r2SCAN meta-GGA run on CoNi7 in #187, (10-11) facet, terminated by CoNi over 2 Ni finished: E_vac − E_F = 4.51 eV
HSE06 hybrid DFT run on β-gallium(III) oxide in #12, Sn–H complex (Sn_Ga–H_i) finished: transition level (+2/0) above E_v = 3.96 eV, transition level (+2/0) below E_c = 0.22 eV